Computed values

FeZrOF5 (Cmc21) | PBE | calculated minimum direct energy gap: 1.60 eV
potassium gold sulfide KAuS2 (P2/c) | HSEsol | calculated minimum direct energy gap: 2.74 eV | D_calc: 4.09 g/cm^3 | decomposition energy (negative if stable): 91 meV per atom
Y2MnFeO6 (P21/c) | r2SCAN+U | calculated minimum direct energy gap: 1.33 eV
CuSiO2F2 (Cmcm) | HSE06 | calculated minimum direct energy gap: 4.63 eV
thallium bismuth fluoride TlBiF6 (R-3m) | HSE06 | calculated minimum direct energy gap: 4.22 eV | D_calc: 5.75 g/cm^3 | decomposition energy (negative if stable): 186 meV per atom
trigonal magnesium antimonide | HSE06 | calculated minimum direct energy gap: 1.78 eV
calcium bromide iodide (F-43m) | HSE06 | calculated minimum direct energy gap: 5.00 eV
Mn2TlSbSe (I4mm) | r2SCAN | calculated minimum direct energy gap: 1.37 eV
RuOF2 (Cmc21) | r2SCAN+rVV10 | calculated minimum direct energy gap: 0.79 eV
hafnium zirconium oxide Hf3ZrO8 (P1) | HSE06 | calculated minimum direct energy gap: 6.10 eV | bandgap calculated with spin–orbit coupling (SOC): 5.79 eV | D_calc: 9.35 g/cm^3 | decomposition energy (negative if stable): 23 meV per atom
rock-salt CaS (Fm-3m) | HSE06 | calculated minimum direct energy gap: 4.32 eV | D_calc: 2.59 g/cm^3 | decomposition energy (negative if stable): -379 meV per atom [experiment: smallest direct gap 5.34 eV (NaCl type, single crystal, 2 K, direct gap at X point), density 2.59 g/cm³ (oldhamite, calculated from X-ray cell)]
thulium silver selenide TmAgSe2 (P212121) | HSE06 (remark: 4f levels left out) | calculated minimum direct energy gap: 2.02 eV
magnesium aluminum selenide MgAl2Se4 (P3m1) | r2SCAN | calculated minimum direct energy gap: 0.89 eV
sodium copper sulfide NaCuS (P63/mmc) | HSEsol | calculated minimum direct energy gap: 1.51 eV | D_calc: 3.77 g/cm^3 | decomposition energy (negative if stable): -24 meV per atom
NeSrTa2O6 (P4/mmm) | HSE06 | calculated minimum direct energy gap: 3.76 eV | D_calc: 7.56 g/cm^3 | decomposition energy (negative if stable): 78 meV per atom
Lu2CdTiO6 (R3) | HSE06 | calculated minimum direct energy gap: 4.96 eV
As2Te3 (P-3m1) | HSE06 | calculated minimum direct energy gap: 0.62 eV [experiment: As2Te3 (monoclinic, C2/m): band gap 1.0 eV (0 K)]
K2Hg3Sn2S8 (Aea2) | r2SCAN+rVV10 | calculated minimum direct energy gap: 2.23 eV
RbAu (F-43m) | PBE | calculated minimum direct energy gap: 3.04 eV
RbTl2GaF6 (Fm-3m) | HSE06 | calculated minimum direct energy gap: 5.97 eV
lutetium oxychloride (P4/nmm), spin polarization neglected | HSE06+D3 | calculated minimum direct energy gap: 6.66 eV | D_calc: 8.05 g/cm^3
MgMnSiO4 (Pnma) | r2SCAN+U | calculated minimum direct energy gap: 3.65 eV
MgGeAsP (I212121) | HSE06 | calculated minimum direct energy gap: 1.96 eV
Rb2CoSe2F (P-3m1) | HSE06 | calculated minimum direct energy gap: 1.95 eV
Sb3(C2O4)2Cl5 (P1) | r2SCAN+D4 | calculated minimum direct energy gap: 3.09 eV
K3PO4 (I-42m) | HSE06 | calculated minimum direct energy gap: 5.57 eV
Li2SiN2 (P-3m1) | HSE06 | calculated minimum direct energy gap: 4.31 eV | D_calc: 3.00 g/cm^3 | decomposition energy (negative if stable): 321 meV per atom
Li2CrHO2 (P-3m1) | r2SCAN | calculated minimum direct energy gap: 3.09 eV
lithium hafnium tungsten oxide Li2HfWO6 (R3) | HSE06 | calculated minimum direct energy gap: 4.74 eV
lithium manganese iron oxide LiMnFeO3 (C2221) | HSE06 | calculated minimum direct energy gap: 3.02 eV | D_calc: 3.91 g/cm^3
potassium nickel chromium fluoride KNi2CrF8 (C2/m) | r2SCAN+U+rVV10 | calculated minimum direct energy gap: 3.80 eV
rubidium silver oxide Rb3AgO2 (Ibam) | HSE06 | calculated minimum direct energy gap: 2.93 eV